Calculated properties

crystal  system  theory  remark  zinc-67 quadrupolar coupling C_Q [MHz]  EFG asymmetry parameter η
am-InGaZnO4  Zn atom (bonded to 5 O; 3.42 Å from the defect) at interstitial H (charge -1; as H on metal; nearest metals Zn at 1.7 Å, Zn at 1.7 Å, Ga at 2.8 Å, Zn at 3.4 Å and Ga at 3.5 Å)  r2SCAN meta-GGA  such values missed their lab check; a learned potential made the glass; usually not the lowest form at this charge; includes a lasting rearrangement of the glass  -24.6  0.36